DFT results

Formula	Space group	Case	Method	Result
AcSi2	P6/mmm	(11-22) surface	r2SCAN+rVV10	work function φ 3.37 eV
Ni19FeO20	C2/m, no. 12	-	r2SCAN+U	formation energy with respect to competing phases 9 meV/atom
V4Mo3Tc (112) surface	I4/mmm, no. 139	-	r²SCAN	surface energy γ 3.27 J/m2
Ca2MnAsN	P4/mmm, no. 123	-	r²SCAN	net magnetic moment μ 0.00 μB/atom
CoTa3Se6	P6322, no. 182	-	r²SCAN	volume per atom 19.9 A^3/atom
Rb4W4O13	Cmcm, no. 63	-	r²SCAN	compression modulus 115 GPa
ZnAl2SiN4	Pc	-	HSE06	density of states effective mass for electrons mde with the HSE06 hybrid functional 0.34 m0; HSE06 Fermi surface complexity factor for electrons 1; HSE06 conduction-band effective mass in the light-mass direction 0.34 m0; effective mass m* of electrons along the axis of largest mass from the HSE06 hybrid functional 0.35 m0; HSE06 minimum direct CB1–CB2 splitting near the CBM 1.52 eV; assured electron Fermi-surface complexity factor Nv*K* at the HSE06 level 1
Be2Al5Si2As9	C222, no. 21	Ga-on-Si substitution	the study of a defect (r2SCAN, against HSE06's band edges)	ΔEf of the defect at midgap under optimal growth conditions for its formation -0.16 eV
Cs4AuI3	Im-3m	-	r2SCAN+rVV10	vertical energy gap from the conduction band edge to the next band up 1.12 eV; minimum splitting between the top two valence bands near the VBM 0.67 eV; smallest principal effective mass of holes 1.79 m0; maximum eigenvalue of the hole effective-mass tensor 1.79 m0; depth of the highest opposite-spin valence state below the valence band maximum 0.00 eV; energy separation between the highest and second-highest valence bands at the VBM k-point 0.83 eV
NiZrTe2 (0001) surface	P-3m1, no. 164	slab: large	learned potential, on a structure that it relaxed and DFT didn't	ΔE_H* (MLFF energy and relaxation, not DFT-relaxed) 0.41 eV; E_ads of OH (MLIP energy and geometry, no DFT relaxation) -0.06 eV; E_ads(H) − E_ads(OH) (ML potential energies and geometry, not DFT-relaxed) 0.47 eV
OsInGa2	P42/mnm, no. 136	-	r2SCAN+rVV10	volume per atom 19.0 A^3/atom
Hf2ON2 (10-1) surface	C2/c, no. 15	-	r²SCAN	surface energy γ 1.74 J/m2